{"formula": "HfIn3N4", "sg": "Pm-3m", "case": "under biaxial strain of +0.8% in the (110) plane", "xc": "PBEsol", "cell volume per atom [Å³ per atom]": 12.8}
{"formula": "LaPtGe3", "sg": "I4mm", "case": "uniaxial strain ∥ [001]: -1.5%", "xc": "HSE06", "cell volume per atom [Å³ per atom]": 20.0}
{"formula": "TaMo4", "sg": "I4/mmm", "xc": "HSE06", "cell volume per atom [Å³ per atom]": 15.9}
{"formula": "AuCuSb2Se4", "sg": "I-4", "xc": "CAM-B3LYP", "cell volume per atom [Å³ per atom]": 29.5}